Calculated properties

crystal  space group  system  method  result
ordered Sn₀.₅Ge₀.₅O₂  P4̄2₁m  -  WC  hole effective mass (harmonic mean over directions) 1.490 mₑ
Au₂PbS₃  Cc  +1% uniaxial strain along [010]  PBE  me* 0.34 mₑ